Simulation summary

When AlNb4Mo5 in P4/mmm is calculated with DFT (LDA), the cell volume per atom is 15.8 Å³/atom. We ran DFT-PBEsol on Ti3TaCd2C2 in P3m1, no. 156 (remark: without LO-TO splitting) and found that its top zone-centre optical mode is 677 cm^-1. We ran HSE06+D3(BJ) on SbO2IF8 in P21/c, no. 14 (at a pressure of 4 GPa) (remark: without LO-TO splitting) and found that its top zone-centre optical mode is 897 cm^-1. When LaCuGe in P-6m2, no. 187 (-0.75% (0001) biaxial strain) is calculated with DFT-r2SCAN, the lowest zone-center optical phonon frequency (negative if imaginary) is 105.0 cm^-1. We ran DFT-PBEsol on ZrRuCo4 in F-43m, no. 216 and found that its unit cell dimension a is 6.685 angstrom, its calculated density is 9.518 g cm⁻³, its mean distance to the closest neighbouring atom is 2.494 angstrom, its minimum first-shell distance around Co is 2.356 angstrom and its maximum first-shell Co–neighbour separation r_max is 2.371 angstrom. When Hf2Ir2Co2InSn in P-4m2 (on the lattice of Hf2Ir2Co2ZnIn) is calculated with DFT-r2SCAN, the N(E) within ~0.2 eV of EF is 0.242 states/eV per atom, the spin polarization P close to the Fermi level is 98.29 % and the largest local magnetic moment (spin contribution) is 1.478 μ_B. When ordered Mg0.8Zn0.2Se0.2Te0.8 in R3m, no. 160 is calculated with AM05, the electron effective mass is 0.15 mₑ. We ran DFT-PBEsol on Fe2Ni9Pb in P4/mmm, no. 123 (same cell size and shape as Fe2Ni9Ge) and found that its bulk modulus K is 272 GPa. We ran DFT-PBEsol on CsHgCoH6 in P312, no. 149 (at a pressure of 3 GPa) and found that its computed electronic band gap is 1.64 eV. We ran DFT-PBEsol on Fe3Ir4Si in I4/mmm, no. 139 (remark: not the ground state; without LO-TO splitting) and found that its top zone-centre optical mode is 333 cm^-1. When Mg2Y6N in Fm-3m, no. 225 is calculated with DFT-PBEsol, the heat of formation is -0.41 eV per atom. We ran DFT-r2SCAN on InSbS3Se in P1, no. 1 and found that its cell volume per atom is 29.7 Å³/atom.